{"compound": "Ta2W5", "space_group": "C2/m, no. 12", "method": "EAM (force field)", "mean atomic volume [Å3/atom]": 16.4}
{"compound": "NiAl7", "space_group": "I4/mmm, no. 139", "method": "MACE-MPA-0 (machine-learned potential)", "G_Hill [GPa]": 26.08, "Hill Young's modulus EH [GPa]": 71.88, "second-order elastic constant C11 [GPa]": 144.9, "second-order elastic constant C12 [GPa]": 74.69, "second-order elastic constant C13 [GPa]": 75.89, "second-order elastic constant C33 [GPa]": 142.9}
{"compound": "Si4NbC3N2", "space_group": "R-3m, no. 166", "method": "SevenNet-0 (machine-learned potential)", "remark": "without LO-TO splitting", "maximum zone-center phonon frequency (no LO-TO splitting) [cm⁻¹]": 965}
{"compound": "Hg8SeTe7", "space_group": "Fmm2, no. 42", "method": "r2SCAN", "ΔHf [eV atom⁻¹]": -0.20}
{"compound": "CoTiF6", "space_group": "Fm-3m, no. 225", "system": "on the lattice of MnTiF6", "method": "PBEsol", "mean nearest-neighbour distance [angstrom]": 1.920, "mean distance d_avg of the 6 nearest atoms from the Co site [angstrom]": 2.051}
{"compound": "Hg5ZnSe5Te", "space_group": "P3", "system": "+3% biaxial strain in the (0001) plane, other dimensions held", "method": "OFR2", "total energy per atom referenced to zero strain [meV/atom]": 16.49, "average of the two in-plane principal stresses (tension taken as positive) [GPa]": 2.987}
{"compound": "ZrPd5Ga", "space_group": "P4/mmm, no. 123", "system": "-1% uniaxial strain along [001]", "method": "rMS-RPBEl", "calculated band gap [eV]": 0.00}
{"compound": "Mn6BGe2", "space_group": "P-62m, no. 189", "system": "+1.5% uniaxial strain along [11-20]", "method": "TM", "net magnetic moment μ [μB per atom]": 1.91}
{"compound": "Pd5Ni2Sb", "space_group": "I4/mmm, no. 139", "method": "PBEsol", "mean atomic volume [Å3/atom]": 14.2}
{"compound": "YbPt5", "space_group": "Cm, no. 8", "system": "+1% biaxial strain in the (001) plane", "method": "PBEsol", "distance from platinum to the furthest atom in its first coordination sphere [angstrom]": 3.297, "lattice strain Δd/d0 of the (001) planes [%]": -0.890}
{"compound": "Cs5AuO2Te", "space_group": "P4/mmm", "system": "-1.5% uniaxial strain along [001]", "method": "revTPSS", "median energy of optical transitions [eV]": 5.709}
{"compound": "TiNb4", "space_group": "I4/m, no. 87", "system": "at 1.5 GPa", "method": "r2SCAN", "volumetric change [%]": -0.921}
{"compound": "TiMnO4", "space_group": "P21/c", "system": "-2% biaxial strain in the (001) plane", "method": "r2SCAN", "net magnetic moment μ [μB per atom]": 0.00}
{"compound": "ScGe2SbTe5", "space_group": "P3m1", "method": "r²SCAN+rVV10", "cell length a [angstrom]": 4.204, "unit cell dimension c [angstrom]": 17.09, "theoretical density [g/cm3]": 6.030, "mean nearest-neighbour distance [angstrom]": 2.922, "shortest bond length from Sb to its first coordination sphere [angstrom]": 2.957, "distance from antimony to the furthest atom in its first coordination sphere [angstrom]": 3.242}
{"compound": "triiron boride", "space_group": "Pnma, no. 62", "system": "+0.5% uniaxial strain along [001]", "method": "HSE06", "remark": "doubtful", "total energy per atom referenced to zero strain [meV/atom]": 0.292, "uniaxial stress σ (positive in tension) [GPa]": 0.989}
{"compound": "Al6PSb5", "space_group": "Pmmm", "method": "r2SCAN", "electronic DOS in a window of about ±0.4 eV centered on the Fermi energy [states/eV per atom]": 0.450}
{"compound": "Co5AgCu", "space_group": "I4mm, no. 107", "method": "SevenNet-0 (machine-learned potential)", "lowest Γ-point phonon frequency excluding acoustic modes (imaginary reported as negative) [cm⁻¹]": 58.57}
{"compound": "rock-salt niobium carbide", "system": "-0.8% biaxial strain in the (110) plane", "method": "SCAN", "electronic DOS in a window of about ±0.2 eV centered on the Fermi energy [states/eV per atom]": 0.348, "mean Fermi velocity ⟨vF⟩ [10⁵ m/s]": 8.457}
{"compound": "HgGaSe2", "space_group": "I4/mcm, no. 140", "system": "at 2 GPa", "method": "r2SCAN", "electronic DOS in a window of about ±0.2 eV centered on the Fermi energy [states/eV per atom]": 0.412}
{"compound": "ScNbZn4", "space_group": "F-43m, no. 216", "method": "PBEsol", "electronic DOS in a window of about ±0.2 eV centered on the Fermi energy [states/eV per atom]": 1.449}
{"compound": "CaAu4As2", "space_group": "R-3m, no. 166", "method": "PET-MAD-S 1.6 (machine-learned potential)", "ΔHf [eV atom⁻¹]": -0.31}
{"compound": "GeSi13", "space_group": "Cm", "system": "+0.8% uniaxial strain along [010]", "method": "GFN1-xTB (tight binding)", "hole effective mass mh* harmonically averaged over directions [m₀]": 0.291}
{"compound": "zinc metastannate", "space_group": "R32, no. 155", "method": "HSE06", "mean atomic volume [Å3/atom]": 11.4}
{"compound": "V4C2InSn", "space_group": "P-6m2, no. 187", "system": "on the lattice of V4C2SnGe", "method": "r2SCAN", "mean nearest-neighbour distance [angstrom]": 2.203, "mean distance d_avg of the 6 nearest atoms from the In site [angstrom]": 2.796}
{"compound": "Li2LaRh", "space_group": "Cmcm, no. 63", "method": "PBEsol", "theoretical density [g/cm3]": 5.147, "mean nearest-neighbour distance [angstrom]": 2.675, "cell length a [angstrom]": 3.951, "b lattice parameter [angstrom]": 9.449, "unit cell dimension c [angstrom]": 8.839, "mean distance d_avg of the 12 nearest atoms from the Li site [angstrom]": 3.109}
{"compound": "NiAu3", "space_group": "I4/mmm, no. 139", "method": "r2SCAN", "mean Fermi velocity ⟨vF⟩ [10⁵ m/s]": 5.664}
{"compound": "Nb2Rh2AlSb", "space_group": "I-42d, no. 122", "method": "HSE06", "second-order elastic constant C33 [GPa]": 269.1, "second-order elastic constant C44 [GPa]": 86.37, "ν (Hill average)": 0.307, "polycrystalline longitudinal elastic wave velocity vl [km s⁻¹]": 5.928, "vt (polycrystal) [km s⁻¹]": 3.125, "θD^el [K]": 394.1}
{"compound": "Fe6GaTl", "space_group": "P4/mmm", "system": "+1.5% biaxial strain in the (001) plane, other dimensions held", "method": "PBEsol", "total energy per atom referenced to zero strain [meV/atom]": 6.149, "average of the two in-plane principal stresses (tension taken as positive) [GPa]": 5.298}
{"compound": "Co4PdCu", "space_group": "Cm, no. 8", "method": "PBEsol", "mean atomic volume [Å3/atom]": 11.4}
{"compound": "Sr3Ca3As4Sb2", "space_group": "P-62m", "method": "HSE06", "calculated band gap [eV]": 0.37}
{"compound": "CsK3Cl8F4", "space_group": "I4/mmm, no. 139", "method": "r2SCAN", "conduction-band effective mass [m₀]": 0.57}
{"compound": "delafossite silver aluminate", "space_group": "R-3m, no. 166", "method": "SCAN", "remark": "doubtful", "hole effective mass mh* harmonically averaged over directions [m₀]": 1.113}